BaPbZr$_2$O$_6$ (No. 107) by revTPSS (remark: doubtful) → directionally averaged hole effective mass (harmonic mean) 1.098 m0
MgLa$_2$O$_4$ (No. 139), strained +2.25% in shear between [110] and [001] by r2SCAN+D4 (remark: doubtful) → directionally averaged hole effective mass (harmonic mean) 1.710 m0
KYTi$_2$O$_6$ (No. 38) by DFT (LDA) → directionally averaged hole effective mass (harmonic mean) 1.282 m0
W$_2$MoS$_4$Se$_2$, 2D sheet, in-plane strain: +2%, biaxial by GFN1-xTB (tight binding) → directionally averaged hole effective mass (harmonic mean) 1.118 m0, energy relative to the unstrained structure 8.968 meV per atom, average in-plane stress (tensile positive) 2.266 N/m
PbAl2HfO6 (P4/mmm) by WC (remark: doubtful) → directionally averaged hole effective mass (harmonic mean) 2.469 m0
CSiO$_4$ (No. 109) by DFT (PBEsol) → directionally averaged hole effective mass (harmonic mean) 2.107 m0, Hill-averaged shear modulus G$_H$ 68.73 GPa, Young's modulus E in the Hill approximation 179.2 GPa, second-order elastic constant C$_{11}$ 274.5 GPa, second-order elastic constant C$_{12}$ 58.66 GPa
ZnSc2S2Se2 (Cmm2) by DFT (PBE) → directionally averaged hole effective mass (harmonic mean) 1.276 m0
ScIn$_2$GaO$_6$ (No. 148), R$\bar{3}$ configuration, 100% heteroatomic pairs by DFT (PBE) (remark: doubtful) → directionally averaged hole effective mass (harmonic mean) 1.966 m0
InSc$_2$AlO$_6$ (No. 146), biaxial ε$_∥$ = +1%, (0001) plane by DFT (LDA) (remark: doubtful) → directionally averaged hole effective mass (harmonic mean) 1.439 m0
SnTi$_2$O$_6$ (No. 5) by DFT (PBEsol) (remark: doubtful) → directionally averaged hole effective mass (harmonic mean) 4.787 m0
BaSrZrTiO$_6$ (No. 25), biaxial ε$_∥$ = +1.5%, (001) plane by rSCAN (remark: doubtful) → directionally averaged hole effective mass (harmonic mean) 1.423 m0
InAlN2 (P-6m2) by DFT (PBEsol) → directionally averaged hole effective mass (harmonic mean) 0.588 m0
BST50 (No. 225), under uniaxial strain of -3% in the [111] direction by DFT (PBEsol) (remark: doubtful) → directionally averaged hole effective mass (harmonic mean) 1.081 m0
lithium indium oxide (No. 92) by DFT (PBEsol) → directionally averaged hole effective mass (harmonic mean) 1.173 m0, Hill-averaged shear modulus G$_H$ 21.89 GPa, Young's modulus E in the Hill approximation 59.21 GPa, second-order elastic constant C$_{11}$ 81.76 GPa, second-order elastic constant C$_{12}$ 60.24 GPa
Sn$_3$Si$_3$N$_8$ (No. 146) by DFT (PBEsol) (remark: doubtful) → directionally averaged hole effective mass (harmonic mean) 1.324 m0
Al$_3$As$_2$Sb (No. 156), biaxial ε$_∥$ = +1.5%, (10$\bar{1}$0) plane by DFT (r2SCAN) → directionally averaged hole effective mass (harmonic mean) 0.251 m0, energy relative to the unstrained structure 4.814 meV per atom, average in-plane stress (tensile positive) 2.022 GPa
chalcopyrite magnesium germanium arsenide, keeping the CdGeAs$_2$ lattice by MS2 → directionally averaged hole effective mass (harmonic mean) 0.199 m0
strontium lanthanum gallate (No. 107), under uniaxial strain of +2% in the [110] direction by DFT (PBE) → directionally averaged hole effective mass (harmonic mean) 2.318 m0
selenium (No. 152), under uniaxial strain of +2% in the [11$\bar{2}$0] direction by DFT (PBE) → directionally averaged hole effective mass (harmonic mean) 0.240 m0; vs expt.: unstrained Se (trigonal, P3121): hole mass = 1.4 m_e (density-of-states)
CaB2SnO6 (R-3), at 16 GPa by DFT (PBE) → directionally averaged hole effective mass (harmonic mean) 2.395 m0
BaSrHf₂O₆ (P4/mmm, No. 123), -1% biaxial strain in the (001) plane by DFT (PBEsol) (remark: doubtful) → directionally averaged hole effective mass (harmonic mean) 1.234 m0
CdAl$_2$Se$_2$Te$_2$ (No. 40), C2 configuration, 50% heteroatomic pairs by PW91 → directionally averaged hole effective mass (harmonic mean) 0.295 m0
Cu2InGaO4 (P-6m2) by r2SCAN+D4 (remark: doubtful) → directionally averaged hole effective mass (harmonic mean) 3.159 m0
Cu2GaBS4 (I-4) by PBE+D3(BJ) → directionally averaged hole effective mass (harmonic mean) 0.869 m0
Zr3TiO8 (Amm2), at 4 GPa by DFT (PBEsol) (remark: doubtful) → directionally averaged hole effective mass (harmonic mean) 1.663 m0
BeZnSeTe (No. 156) by DFT (PBEsol) → directionally averaged hole effective mass (harmonic mean) 0.287 m0
germanium monosulfide, 2D sheet, +1.6% in-plane uniaxial strain perpendicular to the shortest lattice vector, other dimensions fixed by DFT (LDA) → directionally averaged hole effective mass (harmonic mean) 0.214 m0
K$_2$PbGeO$_4$ (No. 5) by DFT (LDA) → directionally averaged hole effective mass (harmonic mean) 2.863 m0
monoclinic zirconium oxide, +3% (001) biaxial strain, out-of-plane dimension fixed by DFT (PBEsol) (remark: doubtful) → directionally averaged hole effective mass (harmonic mean) 2.424 m0
KNbO$_2$S (No. 99) by rSCAN (remark: doubtful) → directionally averaged hole effective mass (harmonic mean) 1.357 m0
TaVO$_5$ (No. 6), pressurized to 3 GPa by DFT (LDA) → directionally averaged hole effective mass (harmonic mean) 1.777 m0
RbLiSr2Cl6 (P4/mmm), at 3 GPa by DFT (PBE) (remark: doubtful) → directionally averaged hole effective mass (harmonic mean) 2.304 m0